First-principles data

amorphous SiO2 with a surface OH density of 4.1 nm⁻², band of the Si-O stretch of O bonded to Hf and Si (mixed with the Si-O stretch of OH bonded to Si; the lower in wavenumber of 2 such; 4 modes per cell) at the reacting site after the step O-H* + (O)2Hf(C5H5)(NMe2)* → (O)3Hf(C5H5)* + HNMe2 (earlier: HfCp(NMe2)3 binds at O-H and loses NMe2 as HNMe2, then the grafted group loses NMe2 as HNMe2 to another O-H), 1.5 nm² supercell | PBEsol (remark: such values missed their lab check in r2SCAN+rVV10; one small patch, and a learned potential made the glass; the product may have lower forms) | harmonic wavenumber (intensity-weighted mean): 923 cm-1